{"compound": "(101)-oriented alpha-cristobalite SiO₂ with 4.9 Q3 Si-OH surface sites per nm²", "system": "band of the antisymmetric C-H stretch of CH2 bonded to C and O (3 modes per cell) at the reacting site after the step O-H* + Hf(OEt)4 → O-Hf(OEt)3* + EtOH, 1.6 nm² per periodic cell", "method": "r2SCAN+rVV10", "remark": "such values missed their lab check in r2SCAN+rVV10; the product may have lower forms", "intensity-weighted harmonic frequency ΣI_iω_i/ΣI_i [cm⁻¹]": 3018, "anharmonicity-corrected wavenumber (Morse model) [cm⁻¹]": 2885, "vibrational wavenumber in the harmonic approximation with hydrogen exchanged for deuterium [cm⁻¹]": 2242}
{"compound": "HfZrO4", "space_group": "Pc", "system": "N on O's site next to N on O's site, polar orthorhombic phase, Hf and Zr in alternate (001) planes, charge +3, at a 3-fold site of O and a 4-fold site of O, C1 symmetry, local vibrational mode: the only one, mainly a stretch of N-N", "method": "HSE06 at r2SCAN's lattice", "remark": "its lab check passed, but had no case like this", "vibrational frequency in the harmonic approximation [cm⁻¹]": 2037}
{"compound": "4H-silicon carbide", "system": "Si_C–Mg_Si pair, 4H polytype, charge +3, Cs symmetry, local vibrational mode: the highest of 4, mainly a stretch of C-Si, in a phonon gap", "method": "RPBE at r2SCAN's lattice", "remark": "its lab check passed, but had no case like this", "vibrational frequency in the harmonic approximation [cm⁻¹]": 711}
{"compound": "theta-alumina", "space_group": "C2/m, #12", "system": "Hᵢ defect, charge -1, Cs symmetry, local vibrational mode: the highest of 3, an asymmetric Al-H-Al stretch", "method": "RPBE at r2SCAN's lattice", "vibrational frequency in the harmonic approximation [cm⁻¹]": 2036}
{"compound": "ZB indium phosphide", "system": "P_In–O_P pair, charge +3, C3v symmetry, further mode above the host's phonon bands: the 3rd highest of 3, largest on a P with 4 In as neighbours", "method": "DFT-r2SCAN", "vibrational frequency in the harmonic approximation [cm⁻¹]": 355}
{"compound": "O/Mo(110) (2×1), 0.5 ML in threefold hollow sites", "system": "band of the antisymmetric C-H stretch of CH3 bonded to N (3 modes per cell) at the reacting site after the step SiMe3(NMe2) → SiMe3* + NMe2*, 1.1 nm² per periodic cell", "method": "r2SCAN+rVV10", "remark": "such values missed their lab check in r2SCAN+rVV10; the product may have lower forms", "intensity-weighted harmonic frequency ΣI_iω_i/ΣI_i [cm⁻¹]": 3065, "anharmonicity-corrected wavenumber (Morse model) [cm⁻¹]": 2926, "vibrational wavenumber in the harmonic approximation with hydrogen exchanged for deuterium [cm⁻¹]": 2271}
{"compound": "cubic diamond (carbon)", "system": "Mg_C–B_C pair, charge -1, C3v symmetry, local vibrational mode: the only one, 2-fold degenerate", "method": "PBEsol at r2SCAN's lattice", "vibrational frequency in the harmonic approximation [cm⁻¹]": 1386}
{"compound": "diamond-cubic Ge", "space_group": "Fd-3m", "system": "P on Ge's site next to Sb on Ge's site, at the measured lattice, charge 0, C3v symmetry, local vibrational mode: the only one, 2-fold degenerate", "method": "DFT-PBEsol", "harmonic mode frequency ω (64-site supercell, Brillouin zone sampled at one point) [cm⁻¹]": 368}